Compound  Symmetry  System  Functional  Remark  Formation energy [eV/atom]
ordered Si1.5Ge0.5Pb  F222  -  r2SCAN  -  0.49
AgCs2AsCl6  P4/mmm  -  PET-MAD-S 1.6 (machine-learned potential)  -  -1.39
ordered Ba0.5Sr0.5RuO3  Amm2  -  revPBE  -  -1.54
ZrSi2CGe2  Imm2  -  PBE  -  0.10
ordered Co2Si0.75Ge0.25  Pm  FM  r2SCAN  doubtful: it includes the strain energy of another functional's geometry  -0.26
B8N7As  Fmm2  -  PET-OMat-S (machine-learned potential)  doubtful: it includes the strain energy of another functional's geometry  -0.72
NiCoRuAl3  P4mm  -  PBEsol  -  -0.66
Sn2ZrS3Se3  P3m1  -  PET-OMAD-S (machine-learned potential)  doubtful: it includes the strain energy of another functional's geometry  -0.72
Ca2CoPd2Sb4  I4/mmm  -  PBE  -  -0.61
NbTa2CN2  Cm  ordered Cm structure with 67% unlike-atom pairs  r2SCAN  doubtful: it includes the strain energy of another functional's geometry  -1.04
NbTa3CN3  Cm  -  PET-OMAD-S (machine-learned potential)  -  -0.67
AlIn2P2As  P3m1  -  PBEsol+D3(BJ)  doubtful: it includes the strain energy of another functional's geometry  -0.22
GaBSb2  R3m  -  vdW-DF-C09  -  0.29
Ge2Sc2Te5  P3m1  -  optB88-vdW  doubtful: it includes the strain energy of another functional's geometry  -0.72
SnC3O8  C2  -  PBEsol  -  -1.11
ordered GeS0.5Se1.5  C2  -  PET-MAD-S 1.6 (machine-learned potential)  -  -0.34
ordered Hg0.25Zn0.75Se0.5Te0.5  Pmm2  -  PET-MAD-S 1.6+D3(BJ) (machine-learned potential)  -  -0.56
ordered Hf0.5Zr0.5GeO4  C222  -  WC  doubtful: it includes the strain energy of another functional's geometry  -2.51
Ru2NiGe2Si  P3m1  -  PBEsol  -  -0.24
SnSrSb  R3  -  PBE+SOC  doubtful: it includes the strain energy of another functional's geometry  -0.48
ordered Ga1.5Al0.5NP  P3m1  -  PBEsol  -  -0.33
Ta3CrC2  P63/mmc  -  PBEsol  -  -0.33
BeSnP2  I-42d  -  optB86b-vdW  doubtful: it includes the strain energy of another functional's geometry  -0.26
ordered SnS0.25Se0.25Te0.5  P2/m  -  PBE  -  -0.34